Al/Ru-terminated RuAl(110) with adsorbed CHCHCHCHC was studied in rev-vdW-DF2, where its net Bader charge of the adsorbate equals -1.27 e, its ΔΦ_ads at an area of 1.01 nm² per adsorbate equals -0.46 eV and its top harmonic vibrational frequency of the adsorbed species equals 3072 cm⁻¹. CH3O adsorbed on Mo(110) precovered with 2.3 acac per nm² (1.75 nm² cell, acac: acetylacetonate) was studied in rev-vdW-DF2 (remark: this method missed its lab check on clean surfaces; the layer has a lower arrangement that the search missed), where its formation energy (gas-phase references: CH4, H2O, H2) equals -0.33 eV. Within r2SCAN+rVV10, the etch step (*Ge)(*Si)(*SiH)GeF + HF(g) + H2O(g) → (*Ge)(*SiH)GeF2 + *SiH + H2O(g) (HF breaking the Ge-Si back bond, with H2O as the proton's relay) on Si0.5Ge0.5(100)-(2×1), with one H on each dimer atom (at the Ge that starts bonded to F at 1.77, Si at 2.40, Si at 2.47 and Ge at 2.44 Å, whose 2.40 Å bond breaks, 1.22 nm² cell) (remark: its k-points omit Γ, so the gap may be too wide; one random arrangement of the alloy) is found to have a slab HOMO energy vs. vacuum before the reaction step of -5.37 eV, a lowest unoccupied level of the slab relative to the vacuum level before reaction of -3.73 eV and an E_HOMO − E_vac of the slab (after the step, any gaseous product desorbed) of -5.64 eV. Within ωB97M-V/SMD//B3LYP-D4, INT2, aqueous Ge–Si bond cleavage of cluster GeH2(OH)–SiH3 (models SiGe) by OH⁻ with N(CH3)4⁺ (3 further explicit waters, etchant at 1 mol/L, its parts already together, associative path; at this point: with the bond broken and a new group on the center) is found to have an IAO net charge q(Ge) of the central atom of 1.15 e and a q_IAO(leaving Si) of -0.29 e.